Ag_Al defect in the topmost plane of the Al-terminated (100) surface of RuAl by RPBE on rescaled rev-vdW-DF2 geometries (remark: the same calculation in rev-vdW-DF2 missed its lab check on pure metals) => energy to replace one aluminum atom with silver using the elemental solids as reservoirs 1.22 eV, E_seg (vs. equivalent site 5.8 Å deep, negative when this site is preferred) -2.22 eV
Nb substituting for one Si atom at a depth of 2.5 Å in Si-terminated tetragonal MoSi₂(112) by BEEF-vdW on rescaled rev-vdW-DF2 geometries (remark: the same calculation in rev-vdW-DF2 missed its lab check on pure metals) => energy to replace one silicon atom with niobium using the elemental solids as reservoirs 1.30 eV, E_seg (vs. equivalent site 4.4 Å deep, negative when this site is preferred) -0.29 eV
Cl in place of one Si atom 0.3 Å below the Si-terminated C49-TiSi2(021) surface, axes a < c < b, Cl relaxes off the site by BEEF-vdW on rescaled rev-vdW-DF2 geometries (remark: the same calculation in rev-vdW-DF2 missed its lab check on pure metals; the real surface would probably be partly covered by its own adatoms) => ΔE for host + HCl(g) → host with Cl replacing one Si + ½ H₂(g) + Si(s) -0.84 eV, E_seg (vs. equivalent site 5.1 Å deep, negative when this site is preferred) -3.77 eV
single tin solute atom on a substitutional site 1.8 Å below the (100) surface of rhodium by r²SCAN+rVV10 on rescaled rev-vdW-DF2 geometries (remark: the same calculation in rev-vdW-DF2 missed its lab check on pure metals) => substitution energy referenced to solid α-Sn and solid Rh -0.73 eV, E_seg (vs. equivalent site 3.7 Å deep, negative when this site is preferred) -0.14 eV
Si in place of one Ta atom 1.2 Å below the Si-terminated TaSi2(10-12) surface, Si relaxes off the site by r²SCAN+rVV10 on rescaled rev-vdW-DF2 geometries (remark: the same calculation in rev-vdW-DF2 missed its lab check on pure metals) => energy to replace one tantalum atom with silicon using the elemental solids as reservoirs 2.58 eV, E_seg (vs. equivalent site 4.2 Å deep, negative when this site is preferred) -1.80 eV
P substituting for one Ni atom 5.2 Å beneath the (100) surface of ferromagnetic Ni by BEEF-vdW on rescaled rev-vdW-DF2 geometries (remark: the same calculation in rev-vdW-DF2 missed its lab check on pure metals) => ΔE for host + PH₃(g) → host with P replacing one Ni + 3/2 H₂(g) + Ni(s, ferromagnetic) -1.05 eV
Mn in place of one Ru atom 4.2 Å below the Ru(0001) surface by RPBE on rescaled rev-vdW-DF2 geometries (remark: the same calculation in rev-vdW-DF2 missed its lab check on pure metals) => energy change on replacing one Ru with Mn (free-atom Mn and solid Ru references) -3.19 eV
Pt_Si in NbSi₂(101̄2) (Si termination, depth 0.4 Å) by RPBE on rescaled rev-vdW-DF2 geometries (remark: the same calculation in rev-vdW-DF2 missed its lab check on pure metals) => energy to replace one silicon atom with platinum using the elemental solids as reservoirs 0.29 eV, E_seg (vs. equivalent site 4.1 Å deep, negative when this site is preferred) -0.77 eV
Mo_Si defect 2.5 Å beneath the Ni/Si-terminated (111) surface of NiSi, lattice constants ordered b < a < c by r²SCAN+rVV10 on rescaled rev-vdW-DF2 geometries (remark: the same calculation in rev-vdW-DF2 missed its lab check on pure metals; a whole plane shifted sideways, so it may depend on the slab's size) => energy to replace one silicon atom with molybdenum using the elemental solids as reservoirs 2.22 eV, E_seg (vs. equivalent site 4.9 Å deep, negative when this site is preferred) -0.58 eV
single ruthenium solute atom on a substitutional site 4.4 Å below the (110) surface of molybdenum by RPBE on rescaled rev-vdW-DF2 geometries (remark: the same calculation in rev-vdW-DF2 missed its lab check on pure metals) => energy to replace one molybdenum atom with ruthenium using the elemental solids as reservoirs 0.59 eV
Ni_Co defect 4.1 Å beneath the Al/Co-terminated (110) surface of CoAl by RPBE on rescaled rev-vdW-DF2 geometries (remark: the same calculation in rev-vdW-DF2 missed its lab check on pure metals) => substitution energy (Ni taken from ferromagnetic solid Ni, Co returned to ferromagnetic solid Co) -0.05 eV
O in place of one Cu atom in the top plane of the Cu(111) surface, O relaxes off the site by RPBE on rescaled rev-vdW-DF2 geometries (remark: the same calculation in rev-vdW-DF2 missed its lab check on pure metals) => substitution energy ΔE_sub (O reservoir: H₂O gas minus H₂, Cu reservoir: solid Cu) 1.97 eV, E_seg (vs. equivalent site 4.1 Å deep, negative when this site is preferred) -0.92 eV
single bromine solute atom on a substitutional site 2.2 Å below the (110) surface of niobium by rev-vdW-DF2 (remark: this method missed its lab check on pure metals) => ΔE for host + HBr(g) → host with Br replacing one Nb + ½ H₂(g) + Nb(s) 1.99 eV, E_seg (vs. equivalent site 4.6 Å deep, negative when this site is preferred) 0.57 eV
Al in place of one Ni atom 3.8 Å below the Ni-terminated δ-Ni2Si(100) surface, axes b < a < c, Al relaxes off the site by r²SCAN+rVV10 on rescaled rev-vdW-DF2 geometries (remark: the same calculation in rev-vdW-DF2 missed its lab check on pure metals; the clean slab may be magnetic; a host atom moved far off its site) => E_f(Al_Ni) vs. solid Al and FM bulk Ni 0.65 eV
one Zn atom filling a single Al vacancy 4.9 Å beneath the Al/Sc-terminated (111) facet of Al₃Sc by BEEF-vdW on rescaled rev-vdW-DF2 geometries (remark: the same calculation in rev-vdW-DF2 missed its lab check on pure metals) => energy to replace one aluminum atom with zinc using the elemental solids as reservoirs 0.18 eV
Mo_Si defect 1.9 Å beneath the Co/Si-terminated (110) surface of CoSi₂ by BEEF-vdW on rescaled rev-vdW-DF2 geometries (remark: the same calculation in rev-vdW-DF2 missed its lab check on pure metals) => energy to replace one silicon atom with molybdenum using the elemental solids as reservoirs 0.64 eV, E_seg (vs. equivalent site 3.8 Å deep, negative when this site is preferred) -0.14 eV
C in place of one Ir atom 4.4 Å below the Ir(111) surface, C relaxes off the site by BEEF-vdW on rescaled rev-vdW-DF2 geometries (remark: the same calculation in rev-vdW-DF2 missed its lab check on pure metals) => ΔE for host + CH₄(g) → host with C in place of one Ir + 2 H₂(g) + Ir(s) 4.52 eV
Al in place of one Rh atom 0.2 Å below the Al/Rh-terminated RhAl(110) surface by BEEF-vdW on rescaled rev-vdW-DF2 geometries (remark: the same calculation in rev-vdW-DF2 missed its lab check on pure metals) => energy to replace one rhodium atom with aluminum using the elemental solids as reservoirs 1.17 eV
Ni in place of one Si atom 0.6 Å below the Co/Si-terminated CoSi(100) surface by RPBE on rescaled rev-vdW-DF2 geometries (remark: the same calculation in rev-vdW-DF2 missed its lab check on pure metals; the clean slab may be magnetic) => energy change on replacing one Si with Ni (solid Si and ferromagnetic solid Ni reservoirs) 1.46 eV
Zr_Si in NiSi₂(111) (Si termination, depth 3.0 Å) by rev-vdW-DF2 (remark: this method missed its lab check on pure metals) => energy to replace one silicon atom with zirconium using the elemental solids as reservoirs -0.22 eV, E_seg (vs. equivalent site 4.6 Å deep, negative when this site is preferred) -0.32 eV
substitutional Cu on the Ta site in amorphous Ta₅₀Si₂₀N₃₀, site average by PBEsol on r²SCAN geometries (remark: not checked against measurements; a learned potential made the glass) => E_sub (vs. bulk Cu and bulk Ta) 1.79 eV
In_Si in PtSi(011) (Si termination, depth 1.9 Å), lattice constants ordered b < a < c by rev-vdW-DF2 (remark: this method missed its lab check on pure metals) => ΔE_sub (In from InH₃(g) − 3/2 H₂(g), Si to Si(s)) -1.22 eV, E_seg (vs. equivalent site 5.1 Å deep, negative when this site is preferred) 0.23 eV
single tin solute atom on a substitutional site 4.4 Å below the (110) surface of tungsten by RPBE on rescaled rev-vdW-DF2 geometries (remark: the same calculation in rev-vdW-DF2 missed its lab check on pure metals) => substitution energy referenced to solid α-Sn and solid W 1.91 eV
Br_Al in Al₃Ta(110) (Al termination, depth 4.0 Å) by RPBE on rescaled rev-vdW-DF2 geometries (remark: the same calculation in rev-vdW-DF2 missed its lab check on pure metals) => ΔE for host + HBr(g) → host with Br replacing one Al + ½ H₂(g) + Al(s) 4.48 eV